DFT results

compound	system	theory	remark	interlayer binding energy Eb per interface [meV/Å²]
5-layer stack of BN in Ab Ca Ab Ca Ac stacking	sites lettered from the bottom, anions in capitals	DFT-LDA	not checked against measurements; the LDA lacks long-range dispersion	10.24